Computed values

a near-interface V_O–H complex for Al-doped HfO2/SiO2 on Si(001) (0.5 Å into the amorphous SiO2 from interface 2, the first interface of SiO2 with HfO2) was studied in r2SCAN (remark: one site in one model; not checked against measurements), where its energy released on binding a free H atom, with the defect in charge state 0 both before and after equals 0.94 eV.

Within HISS, N substituting for O, with H added, near the a-HfO2/a-In3GaZn2O8 interface (depth in a-In3GaZn2O8 = 0.5 Å, relative to interface 1) (remark: one site in one model; the passivant doesn't stay bonded at the defect; not checked against measurements) is found to have an energy released on binding a free H atom, with the defect in charge state +1 both before and after of 3.88 eV.

Pt occupying a lattice site of Si with additional H near the interface between a film of Si3N4 and its Si(001) substrate (3.9 Å from interface 1 on the Si side) was studied in r2SCAN (remark: one site in one model; not checked against measurements), where its E_bind (isolated H atom reference, E_F = E_CBM(Si), > 0 if bound) equals 2.40 eV.

the H-decorated C_O defect in the near-interface region of a-Al2O3 on bixbyite In2O3(001) (in bixbyite In2O3, 2.5 Å from interface 1) was studied in HSE06 (remark: one site in one model; includes a wider rearrangement of the stack; the passivant doesn't stay bonded at the defect; its depth differs with its charge; not checked against measurements), where its energy released on binding a free H atom, with the defect in charge state +4 both before and after equals 1.79 eV, its energy released on binding a free H atom, with the defect in charge state +3 both before and after equals 4.13 eV and its E_b vs. free H atom (E_F = E_c of bixbyite In2O3, > 0 if bound) equals 2.50 eV.

Within r2SCAN, W substituting for Zn, with H added, near the a-Al2O3/a-InGaZn4O7 interface (depth in a-Al2O3 = 0.0 Å, relative to interface 1) (remark: one site in one model; the passivant doesn't stay bonded at the defect; a lower electronic state wasn't relaxed; its depth differs with its charge; not checked against measurements) is found to have an energy released on binding a free H atom, with the defect in charge state +1 both before and after of 1.59 eV.

an interfacial As dangling bond backed by three Ga, with H added, in HfO2/GaAs(110) (1.1 Å into the GaAs from interface 2, lower (110) face of GaAs against HfO2) was studied in HISS (remark: one site in one model; a lower structure may be missing; not checked against measurements), where its energy released on binding a free H atom, with the defect in charge state 0 both before and after equals 3.08 eV, its energy gain upon attaching an isolated hydrogen atom with the electron chemical potential at the VBM of GaAs equals 3.08 eV, its energy cost of removing the bound H as a free atom with E_F at mid-gap of GaAs equals 2.59 eV and its hydrogen binding energy referenced to the isolated atom in the n-type limit (Fermi energy at the CBM of GaAs, positive if favorable) equals 1.78 eV.

Within r2SCAN, C substituting for O, with H added, near the a-HfO2/a-InGaZnO4 interface (depth in a-InGaZnO4 = 6.7 Å, relative to interface 1) (remark: one site in one model; includes a wider rearrangement of the stack; the passivant doesn't stay bonded at the defect; an unsure charge correction; its depth differs with its charge; not checked against measurements) is found to have an energy released on binding a free H atom, with the defect in charge state +4 both before and after of 0.93 eV.

N substituting for O, with H added, near the a-SiO2/a-InGaZnO4 interface (depth in a-InGaZnO4 = 6.5 Å, relative to interface 1) was studied in HISS (remark: one site in one model; not checked against measurements), where its energy released on binding a free H atom, with the defect in charge state 0 both before and after equals 4.41 eV and its energy required to remove the H atom to a free atom, with the Fermi level at the CBM of amorphous InGaZnO4 equals 3.31 eV.

Within r2SCAN, a V_Si–H complex near the interface of Si4O5N2 on Si(001) (3.4 Å from interface 1 on the Si side) (remark: one site in one model; a nearby site is lower; a lower state of another sort isn't counted; a broken-symmetry spin state; not checked against measurements) is found to have an energy released on binding a free H atom, with the defect in charge state 0 both before and after of 3.29 eV, a H binding energy with respect to the isolated atom, Fermi energy at the valence-band edge of Si (positive if binding is favourable) of 3.29 eV and a BE relative to gas-phase atomic H (E_F = (E_C + E_V)/2 of Si, positive = favorable binding) of 3.29 eV.

the H-decorated V_O near the interface between the (001) face of monoclinic HfO2 and amorphous SiO2 (depth in a-SiO2 = 0.6 Å, relative to interface 1) was studied in HISS (remark: one site in one model; the passivant doesn't stay bonded at the defect; not checked against measurements), where its energy released on binding a free H atom, with the defect in charge state +2 both before and after equals 0.38 eV.

V_O + H near the Al2O3/Al0.25Ga0.75N(0001) interface (0.8 Å into amorphous Al2O3 from interface 1 (Ga face, (0001), of Al0.25Ga0.75N)) was studied in HISS (remark: one site in one model; not checked against measurements), where its energy released on binding a free H atom, with the defect in charge state +1 both before and after equals 3.59 eV and its hydrogen binding energy referenced to the isolated atom in the n-type limit (Fermi energy at the CBM of Al0.25Ga0.75N, positive if favorable) equals 1.84 eV.

an O vacancy with added H near the interface of amorphous Al2O3 on amorphous SiO2 (0.5 Å into the amorphous SiO2 from interface 1) was studied in HISS (remark: one site in one model; an unsure charge correction; not checked against measurements), where its energy released on binding a free H atom, with the defect in charge state +1 both before and after equals 4.75 eV and its detachment energy of hydrogen as a free atom when the Fermi level lies at midgap of amorphous Al2O3 equals 3.63 eV.

a •N≡Si2Ga dangling bond with an added H, near the interface of Si3N4 on polar-face GaN (1.1 Å into amorphous Si3N4 from interface 1 (Ga face, (0001), of GaN)) was studied in HSE06 (remark: one site in one model; a lower structure may be missing; not checked against measurements), where its energy cost of removing the bound H as a free atom with E_F at mid-gap of GaN equals 4.13 eV and its hydrogen binding energy referenced to the isolated atom in the n-type limit (Fermi energy at the CBM of GaN, positive if favorable) equals 2.53 eV.

an ordinary Ge-Ge bond with one extra H, near the interface of GeO2 with Ge(001) (1.1 Å from interface 1 on the Ge side) was studied in HSE06 (remark: one site in one model; the passivant doesn't stay bonded at the defect; not checked against measurements), where its H binding energy with respect to the isolated atom, Fermi energy at the valence-band edge of Ge (positive if binding is favourable) equals 2.44 eV.

N substituting for O, with H added, near the a-Al2O3/a-InGaZnO4 interface (depth in a-InGaZnO4 = 6.5 Å, relative to interface 1) was studied in r2SCAN (remark: one site in one model; includes a wider rearrangement of the stack; the passivant doesn't stay bonded at the defect; an unsure charge correction; not checked against measurements), where its energy released on binding a free H atom, with the defect in charge state +4 both before and after equals 4.59 eV.

an O dangling bond (backed by one Si) with added H near the interface of SiO2 on 3C-SiC(001) (depth in a-SiO2 = 3.6 Å, relative to interface 1) was studied in HSE06 (remark: one site in one model; its depth differs with its charge; a lower structure may be missing; this method missed its lab check), where its binding energy (positive if bound) relative to a free H atom (Fermi level at the CBM of 3C-SiC) equals 4.60 eV.

As on Ga's site with added H near the interface of Al2O3 on cation-terminated In0.5Ga0.5As(001) (3.1 Å deep in In0.5Ga0.5As, from interface 1 at its cation-terminated top (001) face bordering Al2O3) was studied in r2SCAN (remark: one site in one model; the defect moves or rebonds away from this site; its depth differs with its charge; not checked against measurements), where its energy released on binding a free H atom, with the defect in charge state 0 both before and after equals 1.75 eV.

a Ga vacancy with added H near the interface of amorphous SiO2 on β-Ga2O3(-201) (at a depth of 2.5 Å inside the β-Ga2O3, measured from interface 1) was studied in HISS (remark: one site in one model; includes a wider rearrangement of the stack; not checked against measurements), where its energy released on binding a free H atom, with the defect in charge state +1 both before and after equals 3.20 eV, its energy released on binding a free H atom, with the defect in charge state 0 both before and after equals 4.73 eV, its binding energy (positive if bound) relative to a free H atom (Fermi level at the VBM of β-Ga2O3) equals 5.12 eV and its binding energy (positive if bound) relative to a free H atom (Fermi level at mid-gap of β-Ga2O3) equals 3.88 eV.

Within HSE06, V_O + H near the Al2O3/GaN(0001) interface (2.7 Å into amorphous Al2O3 from interface 1 (Ga face, (0001), of GaN)) (remark: one site in one model; a nearby site is lower; a lower state of another sort isn't counted; not checked against measurements) is found to have an energy released on binding a free H atom, with the defect in charge state 0 both before and after of 1.70 eV.

Within r2SCAN, C substituting for O, with H added, near the a-HfO2/a-InGaZn4O7 interface (depth in a-HfO2 = 0.2 Å, relative to interface 1) (remark: one site in one model; includes a wider rearrangement of the stack; an unsure charge correction; its depth differs with its charge; the passivant doesn't stay bonded at the defect; not checked against measurements) is found to have an energy released on binding a free H atom, with the defect in charge state +5 both before and after of 3.55 eV, an energy required to remove the H atom to a free atom, with the Fermi level at the VBM of amorphous InGaZn4O7 of 3.85 eV, a detachment energy of hydrogen as a free atom when the Fermi level lies at midgap of amorphous InGaZn4O7 of 3.19 eV and an energy required to remove the H atom to a free atom, with the Fermi level at the CBM of amorphous InGaZn4O7 of 2.73 eV.

Ti at the Si site with added H near the interface of a HfO2/SiO2 bilayer on Si0.75Ge0.25(001) strained to match Si (3.2 Å deep in Si0.75Ge0.25, from interface 1 at its top (001) face bordering SiO2) was studied in HISS (remark: one site in one model; the passivant doesn't stay bonded at the defect; includes a wider rearrangement of the stack; not checked against measurements), where its energy released on binding a free H atom, with the defect in charge state 0 both before and after equals 2.10 eV and its energy gain upon attaching an isolated hydrogen atom with the electron chemical potential at the VBM of Si0.75Ge0.25 equals 2.37 eV.

Within HISS, an O vacancy with added H near the interface of HfO2 on Si(001) (6.5 Å into the amorphous HfO2 from interface 1, the upper (001) face of Si against HfO2) (remark: one site in one model; a lower structure may be missing; not checked against measurements) is found to have a BE relative to gas-phase atomic H (E_F = (E_C + E_V)/2 of Si, positive = favorable binding) of 3.41 eV.

Within HISS, oxygen-vacancy–hydrogen complex near the interface of an amorphous ZrO2 film on amorphous Al2O3 (depth in a-Al2O3 = 0.9 Å, relative to interface 1) (remark: one site in one model; includes a wider rearrangement of the stack; not checked against measurements) is found to have an energy released on binding a free H atom, with the defect in charge state 0 both before and after of 2.73 eV and an energy required to remove the H atom to a free atom, with the Fermi level at the CBM of amorphous ZrO2 of 2.73 eV.

Within HISS, an O-vacancy–H complex near the interface of non-crystalline Al2O3 on ZnO(11-20) (0.5 Å from interface 1 on the ZnO side) (remark: one site in one model; not checked against measurements) is found to have an energy released on binding a free H atom, with the defect in charge state +1 both before and after of 3.64 eV and a hydrogen binding energy referenced to the isolated atom in the n-type limit (Fermi energy at the CBM of ZnO, positive if favorable) of 2.76 eV.

an N vacancy plus H close to the interface between SiO2 and a polar face of GaN (1.3 Å deep in GaN, interface 1, Ga-face (0001) GaN/SiO2) was studied in HISS (remark: one site in one model; the defect moves or rebonds away from this site; includes a wider rearrangement of the stack; an unsure charge correction; the passivant doesn't stay bonded at the defect; its depth differs with its charge; not checked against measurements), where its energy gain upon attaching an isolated hydrogen atom with the electron chemical potential at the VBM of GaN equals 3.58 eV.

an O-vacancy center plus extra H in the near-interface region of the SiO2/Si(001) structure (0.3 Å from interface 1 on the Si side) was studied in r2SCAN (remark: one site in one model; not checked against measurements), where its energy released on binding a free H atom, with the defect in charge state +1 both before and after equals 4.73 eV, its H binding energy with respect to the isolated atom, Fermi energy at the valence-band edge of Si (positive if binding is favourable) equals 1.78 eV and its BE relative to gas-phase atomic H (E_F = (E_C + E_V)/2 of Si, positive = favorable binding) equals 1.40 eV.

Within HISS, C substituting for O, with H added, near the a-HfO2/a-InGa3Zn2O8 interface (depth in a-InGa3Zn2O8 = 1.9 Å, relative to interface 1) (remark: one site in one model; includes a wider rearrangement of the stack; an unsure charge correction; the passivant doesn't stay bonded at the defect; not checked against measurements) is found to have an energy required to remove the H atom to a free atom, with the Fermi level at the VBM of amorphous InGa3Zn2O8 of 6.01 eV and a detachment energy of hydrogen as a free atom when the Fermi level lies at midgap of amorphous InGa3Zn2O8 of 4.11 eV.

Within HSE06, an O vacancy with added H near the interface of orthorhombic Hf0.5Zr0.5O2(100) on amorphous SiO2 (depth into orthorhombic Hf0.5Zr0.5O2 from interface 1: 1.8 Å) (remark: one site in one model; the defect moves or rebonds away from this site; the passivant doesn't stay bonded at the defect; includes a wider rearrangement of the stack; its depth differs with its charge; not checked against measurements) is found to have an energy released on binding a free H atom, with the defect in charge state +2 both before and after of 0.30 eV.

Within HSE06+D3(BJ), an S vacancy with added H near the interface of amorphous HfO2 on monolayer MoS2 (1L-MoS2 side of interface 1, defect-interface separation 1.5 Å) (remark: one site in one model; the passivant doesn't stay bonded at the defect; its depth differs with its charge; not checked against measurements) is found to have an energy released on binding a free H atom, with the defect in charge state +1 both before and after of 4.75 eV, an energy to remove the bound H as a free atom, with E_F at the VBM of monolayer MoS2 of 4.75 eV, a binding energy (positive if bound) relative to a free H atom, Fermi level at mid-gap of monolayer MoS2 of 3.89 eV and a H binding energy vs. the free atom, positive when bound, E_F at the 1L-MoS2 CBM of 3.22 eV.

Within r2SCAN, N substituting for O, with H added, near the a-Al2O3/a-InGa3Zn2O8 interface (depth in a-InGa3Zn2O8 = 0.2 Å, relative to interface 1) (remark: one site in one model; a nearby site is lower; a lower state of another sort isn't counted; includes a wider rearrangement of the stack; an unsure charge correction; the passivant doesn't stay bonded at the defect; not checked against measurements) is found to have an energy released on binding a free H atom, with the defect in charge state +5 both before and after of 4.55 eV.

Within r2SCAN, an O vacancy with added H near the interface of SiO2 on Si0.75Ge0.25(001) strained to Si (0.3 Å into the Si0.75Ge0.25 from interface 1) (remark: one site in one model; not checked against measurements) is found to have an energy released on binding a free H atom, with the defect in charge state 0 both before and after of 1.80 eV, an energy gain upon attaching an isolated hydrogen atom with the electron chemical potential at the VBM of Si0.75Ge0.25 of 2.14 eV, an energy cost of removing the bound H as a free atom with E_F at mid-gap of Si0.75Ge0.25 of 1.85 eV and a hydrogen binding energy referenced to the isolated atom in the n-type limit (Fermi energy at the CBM of Si0.75Ge0.25, positive if favorable) of 1.95 eV.

Within HISS, an In vacancy with added H near the interface of amorphous HfO2 on amorphous In2O3 (0.8 Å into the amorphous In2O3 from interface 1) (remark: one site in one model; not checked against measurements) is found to have an energy released on binding a free H atom, with the defect in charge state +1 both before and after of 4.26 eV, an energy released on binding a free H atom, with the defect in charge state -1 both before and after of 4.66 eV, an energy released on binding a free H atom, with the defect in charge state -2 both before and after of 5.36 eV and an energy required to remove the H atom to a free atom, with the Fermi level at the CBM of amorphous In2O3 of 3.96 eV.